Simulation summary

Hf<sub>2</sub>Ti<sub>2</sub>C<sub>3</sub> (space group I4/mmm) was studied in BEEF-vdW, where its electronic DOS in a window of about ±0.2 eV centered on the Fermi energy equals 0.474 states/eV per atom.
WMo<sub>2</sub>S<sub>5</sub>Te (space group P3m1) (+0.5% equibiaxial strain in (0001)) was studied in HSE06+D3(BJ), where its E(ε) − E(0) equals 0.744 meV per atom and its mean in-plane stress (negative in compression) equals 1.514 GPa.